DFT results

cubic perovskite potassium nickel trifluoride (Pm-3m) / MACE-MPA-0 (machine-learned potential) (remark: not the ground state; without LO-TO splitting) / highest phonon wavenumber at q = 0 (without LO–TO splitting) 397 cm⁻¹; vs experiment: highest zone-centre phonon = 458 cm⁻¹ (cubic perovskite, highest of three infrared-active f1u modes, infrared absorption)
cubic lanthanum aluminate (Pm-3m), -3% axial strain in the [111] direction / DFT (PBEsol) (remark: without LO-TO splitting) / highest phonon wavenumber at q = 0 (without LO–TO splitting) 714 cm⁻¹